Computed values

TiIr2Ga in Fm-3m, #225
functional: DFT-r2SCAN
formation enthalpy: -0.75 eV per atom

antiperovskite Sc3InN in Pm-3m
functional: DFT-r2SCAN
formation enthalpy: -1.29 eV per atom

InAs (indium arsenide) in I4/m, #87
functional: DFT-r2SCAN
formation enthalpy: 0.10 eV per atom
measured: InAs (F-43m): formation enthalpy = -58.6 kJ/mol, or -0.304 eV/atom (298 K)

La2Pd3 in Immm, #71
functional: DFT-PBEsol
formation enthalpy: -0.76 eV per atom

SrLaZnIn in F-43m
functional: DFT-HSE06
formation enthalpy: -0.40 eV per atom

Li2ThGeSe4 in P2/m, #10
functional: PET-MAD-S 1.6 (machine-learned potential)
formation enthalpy: -1.35 eV per atom

LaAlGe (lanthanum aluminum germanide) in I41md, #109
functional: DFT (LDA)
formation enthalpy: -0.75 eV per atom

SrLi2 in P6/mmm, #191
functional: DFT (LDA)
formation enthalpy: 0.02 eV per atom

Co6ZnGaSn4 in P6/mmm, #191
functional: optB86b-vdW
remark: doubtful: it includes the strain energy of another functional's geometry
formation enthalpy: -0.06 eV per atom

Ta3MoSnP3 in Amm2
functional: PET-OMAD-S (machine-learned potential)
formation enthalpy: -0.60 eV per atom

HfNiPtPd in Pmmm, #47
functional: DFT-PBEsol
formation enthalpy: -0.84 eV per atom

Sr2NiAl2Ga in P-6m2, #187
functional: DFT-PBEsol
formation enthalpy: -0.24 eV per atom

Sr2SiGeO6 in Fm-3m
functional: MACE-MPA-0 (machine-learned potential)
formation enthalpy: -2.61 eV per atom

CaAu2 in Imma
functional: DFT-HSE06
formation enthalpy: -0.67 eV per atom

RbKCaO2 in I4mm, #107
functional: DFT-PBEsol
formation enthalpy: -1.32 eV per atom

ZnPb3Sn2Te6 in C2/m, #12
functional: DFT-r2SCAN
formation enthalpy: -0.35 eV per atom

Cd2SiS4 in I-42m, #121
functional: DFT (LDA)
formation enthalpy: -0.72 eV per atom

ZrAgIn2 in P4/mmm, #123
functional: DFT-PBEsol
formation enthalpy: -0.31 eV per atom

YPtAg in Cmcm
functional: DFT-PBEsol
formation enthalpy: -0.81 eV per atom

ordered Cd0.6Mg0.4Se0.4Te0.6 in R3m, #160
functional: MACE-MPA-0+D3(BJ) (machine-learned potential)
formation enthalpy: -0.63 eV per atom

IrPd3 in I4/mmm, #139
functional: SOGGA
formation enthalpy: 0.13 eV per atom

ordered MgS0.25Te0.75 in R3m, #160
functional: DFT-PBEsol
formation enthalpy: -0.93 eV per atom

TaNbWRu in P4mm
functional: optB88-vdW
formation enthalpy: -0.25 eV per atom

Sn2Si2Ge3C in Cmm2, #35
functional: DFT-r2SCAN
formation enthalpy: 0.33 eV per atom

CrAg3S4 in P-43m, #215
functional: MS2
remark: doubtful: it includes the strain energy of another functional's geometry
formation enthalpy: -0.14 eV per atom

MgCu5 in P-62m, #189
functional: DFT-r2SCAN
formation enthalpy: -0.01 eV per atom

ordered Cd2Sn0.5Si0.5O4 in F-43m, #216
functional: optB86b-vdW
formation enthalpy: -1.62 eV per atom

Au3Si in P63/mmc, #194
functional: DFT-PBEsol
formation enthalpy: 0.11 eV per atom

In3Al3P5N in P3m1, #156
functional: DFT (LDA)
formation enthalpy: -0.40 eV per atom

Li2MgSnS4 in P2/m, #10
functional: r²SCAN+SOC
remark: doubtful: it includes the strain energy of another functional's geometry
formation enthalpy: -1.21 eV per atom

WVSiGe in Pmm2, #25
functional: DFT-PBEsol
formation enthalpy: -0.13 eV per atom

Hf2ZrNbN4 in P3m1, #156
functional: MACE-MPA-0 (machine-learned potential)
formation enthalpy: -1.60 eV per atom